First-principles data

Formula; Space group; Theory; Net moment [μB per atom]
KCuPdS3; C2/m; DFT-r2SCAN; 0.00
CoRuAs4; C2/m; DFT-r2SCAN; 0.00